Calculated properties

[DFT (r2SCAN)] BaFe2As2 (barium iron arsenide) [I4/mmm, no. 139], (001)-oriented surface, slab: large: E_ads(H) from r2SCAN = 0.34 eV, CO adsorption energy using the regularized-restored SCAN (r²SCAN) functional = -0.54 eV, r²SCAN adsorption energy difference ΔE_H − ΔE_CO = 0.88 eV
[DFT (r2SCAN)] Hf3Ge2As4 [Pnma, no. 62], (101)-oriented surface: E_ads(H) from r2SCAN = -0.78 eV
[DFT (r2SCAN)] Ta3Nb2Te (tantalum niobium telluride) [P21/c, no. 14], (100)-oriented surface, slab: large: E_ads(H) from r2SCAN = -0.62 eV, E_ads(Cl) from r2SCAN = -0.93 eV, r2SCAN adsorption energy of H relative to that of Cl = 0.31 eV
[DFT (r2SCAN)] LuZr2As3 (lutetium zirconium arsenide) [P-3m1, no. 164], (01-12)-oriented surface: E_ads(H) from r2SCAN = 0.16 eV
[DFT (r2SCAN)] IrBi2 intermetallic [P31m, no. 157], (0001)-oriented surface, slab: large: E_ads(H) from r2SCAN = -0.03 eV, CO adsorption energy using the regularized-restored SCAN (r²SCAN) functional = -0.33 eV, r²SCAN adsorption energy difference ΔE_H − ΔE_CO = 0.30 eV